| compound | system | theory | remark | defect-induced increase in the s-electron population of the atom's sphere |
|---|---|---|---|---|
| amorphous InGaZnO4 quenched at 270 K/ps | Zn atom (with a share of the trapped electrons; neighbours O at 1.89 and 1.94 Å; nearest metal Ga at 2.54 Å; 1.62 Å from the defect) at an O vacancy (charge 0; the missing O was bonded to 2 Ga and 1 Zn; nearest metals Zn at 1.6 Å, Ga at 1.8 Å, Ga at 1.8 Å, Zn at 3.2 Å and In at 3.4 Å) | r²SCAN | a learned potential made the glass | 0.05 |